{"compound": "CH3I* dissociation to CH3* + I* at the (0001) surface of ruthenium", "method": "harmonic transition-state theory on RPBE//rev-vdW-DF2", "log10(kf/s⁻¹) at 200 °C": 7.1, "log10(kf/s⁻¹) at 300 °C": 8.0, "log10(kf/s⁻¹) at 400 °C": 8.6, "300 °C reverse rate constant per site at unit coverages, log10(k/s⁻¹)": -5.6, "log10 of the reactive sticking coefficient at 300 °C": -3.5}
{"compound": "SiH2F* dissociation to SiHF* + H* at the (110) surface of molybdenum", "method": "harmonic transition-state theory on optB88-vdW//rev-vdW-DF2", "remark": "the same calculation in rev-vdW-DF2 missed its lab check on barriers", "log10(kf/s⁻¹) at 200 °C": 11.3, "log10(kf/s⁻¹) at 300 °C": 11.5, "log10(kf/s⁻¹) at 400 °C": 11.7, "300 °C reverse rate constant per site at unit coverages, log10(k/s⁻¹)": 8.4}